r2SCAN gives O at an interstitial site in amorphous In-Ga-Zn oxide (In:Ga:Zn = 1:2:1 at. ratio) (charge -1, with O bonded to Ga at 2.03 Å, In at 2.27 Å, In at 2.33 Å, In at 2.35 Å) (remark: a learned potential made the glass) a net Bader charge of that oxygen atom of -1.01 e.